Calculated properties

When a Tc substitutional in Si (charge 0, spin 1/2, about D2d symmetry, nucleus: Si with 3 Si at 2.36 Å and 1 Tc at 2.37 Å, 2.37 Å from the atom with the most spin, mean of 4 alike) is calculated with hybrid DFT (HSE06) (remark: the isotropic part lacks core polarization), the ²⁹Si A-tensor principal component of least magnitude is 37.3 MHz, the intermediate-magnitude principal value of the ²⁹Si hyperfine tensor is 39.4 MHz and the largest-magnitude principal value of the ²⁹Si hyperfine tensor is 45.1 MHz.
When a F–P defect pair (F_C–P_Si) in 4H-SiC (4H polytype, charge +1, spin 1/2, on the hexagonal site of Si and the quasi-cubic site of C, about C1 symmetry, nucleus: Si with 4 C at 1.88 to 1.89 Å, 2.94 Å from the atom with the most spin) is calculated with hybrid DFT (HSE06) (remark: the isotropic part lacks core polarization), the ²⁹Si A-tensor principal component of least magnitude is -34.3 MHz, the intermediate-magnitude principal value of the ²⁹Si hyperfine tensor is -35.3 MHz and the largest-magnitude principal value of the ²⁹Si hyperfine tensor is -42.1 MHz.